## TiPdSn (space group P6$_3$/mmc)
r2SCAN meta-GGA results
volume: 17.5 Å³ per atom

## In$_3$P$_2$ (space group P-3m1)
LDA (VWN) results
remark: doubtful
density of states within about 0.2 eV of the Fermi level: 0.349 states/eV per atom

## NaLa2RuO6 (space group C2/m)
LAK results
remark: not the ground state; doubtful: it includes the strain energy of another functional's geometry
formation energy: -2.75 eV per atom

## Hf$_2$CAs (space group R3m)
TPSS results
formation energy: -1.04 eV per atom

## Au$_4$Si (space group I-42m), ε_[110] = -3%, uniaxial
PET-OMat-S (machine-learned potential) results
lowest optical phonon at the zone centre (negative if imaginary): 21.93 cm⁻¹

## WRuCu2 (space group Amm2)
rev-vdW-DF2 results
density of states within about 0.2 eV of the Fermi level: 0.674 states/eV per atom

## ordered Si$_{0.5}$Ge$_{0.375}$Sn$_{0.125}$ (space group Pm)
optB88-vdW results
volume: 23.3 Å³ per atom

## HfMo$_2$Si$_2$C$_5$ (space group R3m)
PET-OMat-S (machine-learned potential) results
elastic constant C44: 20.87 GPa
Poisson's ratio (Hill average): 0.375
longitudinal speed of sound in a polycrystal: 6.287 km/s
transverse speed of sound in a polycrystal: 2.810 km/s
elastic Debye temperature: 406.1 K